Calculated properties

Nb2CuC MAX phase
functional: DFT (r2SCAN)
density of electronic states g(E) within roughly 0.2 eV on either side of the Fermi level: 0.643 states/eV per atom